harmonic transition-state theory on rev-vdW-DF2 predicts that the reaction HCOOH* → HCOO* + H* on Ir(211) precovered with 12.8 F per nm² (1.09 nm² cell) (remark: this method missed its lab check on clean surfaces' barriers; the barrier may be too high, as the path starts above the reactants' lowest state; the layer rearranges into a higher form than its reference, and a lower one may exist) has a log10 of the forward rate constant in s⁻¹ (200 °C) of -5.9, a log10 of the forward rate constant in s⁻¹ (300 °C) of -2.7, a log10 of the forward rate constant in s⁻¹ (400 °C) of -0.3, a log10 of the backward rate constant in s⁻¹ (300 °C, per site at unit coverages) of 3.8 and a log10 of the reaction probability per collision from the gas (300 °C, if the layer doesn't block it) of -10.3.